Simulation summary

N_O defect near the interface between amorphous Al₂O₃ and the amorphous InGaZn₄O₇ beneath it, distance from interface 1 into the amorphous InGaZn₄O₇: 6.4 Å by TASK (remark: one site in one model; shallow levels aren't counted; includes a wider rearrangement of the stack) → stable charge with the Fermi level at the VBM of amorphous InGaZn4O7 3 e, stable charge with the Fermi level at the CBM of amorphous InGaZn4O7 -1 e
O_i point defect near the interface of a-HfO₂ on a-InGaZn₄O₇, d = 4.3 Å from interface 1 into a-HfO₂, first shell: 2 Hf / 1 O (charge +2), 3 Hf (charge -2) by r2SCAN (remark: one site in one model; shallow levels aren't counted) → stable charge with the Fermi level at the VBM of amorphous InGaZn4O7 2 e, stable charge with the Fermi level at the CBM of amorphous InGaZn4O7 -2 e